We ran fully quasi-harmonic phonons in HSE06 (with r2SCAN's k-mesh correction) on cubic Laves phase LaAl2 (space group Fd-3m) and found that its average linear thermal expansion coefficient at 300 K (HSE06, full QHA) is 12.2 ppm/°C.